First-principles data

## Ca1 Mn2 O3 (space group Cmmm, No. 65)
DFT-PBEsol results
D(E) averaged from about 0.2 eV below to about 0.2 eV above E_F: 0.320 states/eV per atom
spin polarisation of the electronic states near the Fermi level: -46.82 %
Hill shear modulus: 69.22 GPa
Hill-averaged Young's modulus: 172.4 GPa
largest atomic spin magnetic moment: 2.830 μB
Poisson's ratio (Hill): 0.246

## Al3 Hf4 Ti1 (space group Fmmm, No. 69), +3% biaxial strain in the (001) plane
DFT-PBEsol results
D(E) averaged from about 0.2 eV below to about 0.2 eV above E_F: 0.977 states/eV per atom
E(ε) − E(0): 16.10 meV atom⁻¹
mean in-plane stress (negative in compression): 5.081 GPa